When the (1 0 0) facet of AuSb4Sn5 (I4/mmm) (6.4 Å film) is calculated with HSE (remark: doubtful), the mean density of states in a window of roughly ±0.2 eV centred on E_F is 0.342 states/eV per atom.
When the (10-10) facet of Sc4SiZn3 (R-3m) (6.7 Å film) is calculated with GAM, the mean density of states in a window of roughly ±0.2 eV centred on E_F is 0.921 states/eV per atom.
We ran mBEEF on URh2Ge2 (P4/nmm) (remark: not the ground state) and found that its mean density of states in a window of roughly ±0.2 eV centred on E_F is 0.937 states/eV per atom, its spin polarisation near the Fermi level is 57.14 % and its largest on-site spin moment is 2.308 μB.
When Nb8Pd (Fmmm) is calculated with r²SCAN, the mean density of states in a window of roughly ±0.2 eV centred on E_F is 0.920 states/eV per atom.
We ran GGA-PBEsol on the (1 1 0) facet of Pd2VZn (P4/mmm) (5.8 Å film) and found that its mean density of states in a window of roughly ±0.2 eV centred on E_F is 0.871 states/eV per atom.
When the (1 0 0) facet of AuZr8 (I4/mmm) (14.3 Å film) is calculated with r2SCAN+SOC, the mean density of states in a window of roughly ±0.2 eV centred on E_F is 1.182 states/eV per atom.
We ran HSE12s on Nb3WCN3 (P3m1) and found that its mean density of states in a window of roughly ±0.2 eV centred on E_F is 0.083 states/eV per atom.
When Mo3W4 (R3m) is calculated with GGA-PBEsol, the mean density of states in a window of roughly ±0.2 eV centred on E_F is 0.511 states/eV per atom, the G_VRH is 146.3 GPa, the Young's modulus E in the Hill approximation is 378.6 GPa, the C11 is 493.4 GPa, the C12 is 202.9 GPa and the C13 is 218.2 GPa.
We ran v2-sregTM on the (0 1 0) facet of Al4Ge2La3 (C2/m) (6.5 Å film) and found that its mean density of states in a window of roughly ±0.2 eV centred on E_F is 0.692 states/eV per atom.
We ran r²SCAN on the (0 0 1) facet of Cu6NiPt5 (Immm) (17.1 Å film) (remark: doubtful: a missing or small moment may come from starting with too little spin, or none) and found that its mean density of states in a window of roughly ±0.2 eV centred on E_F is 1.007 states/eV per atom.
When a 2D sheet of MoReSe4 (Pmmn) (4 layers) is calculated with DFT-LDA, the mean density of states in a window of roughly ±0.2 eV centred on E_F is 0.481 states/eV per atom.
We ran r2SCAN+D3(BJ)-ATM on the (0 1 0) facet of Ag2Al4Cu3Ti (Cm) (8.3 Å film) and found that its mean density of states in a window of roughly ±0.2 eV centred on E_F is 0.437 states/eV per atom.